Simulation summary

Formula  Case  Functional  Remark  Δ$_r$E for separately adsorbed species [eV]
reaction TaH3(cyclo[CCHCHCHCH])(Cp)* → TaH3(Cp)* + cyclo[CCHCHCHCH]* on N-terminated ε-TaN(10-11)  -  RPBE//rev-vdW-DF2  this method puts whole depositions too far uphill; an adsorbate's ring lies on the surface, and has nearly left its metal  -0.74
reaction Ru(cyclo[CH2CHCHCHCHCH])(PhEt)* → Ru(PhEt)* + cyclo[CH2CHCHCHCHCH]* on Ru(10-11)  PhEt: ethylbenzene  rev-vdW-DF2  this method puts whole depositions too far uphill; an adsorbate's ring lies on the surface, and has nearly left its metal  -0.15
cyclo[C(CH$_2$O)CHCHCHCH]* → cyclo[C(CH$_2$)CHCHCHCH]* + O* on Ir(100)  -  rev-vdW-DF2  not checked against measurements  -0.23
the reaction tmm* → CH2CCH2* + CH2* on Hf/N-terminated HfN(100)  tmm: trimethylenemethane  RPBE//rev-vdW-DF2  not checked against measurements  1.35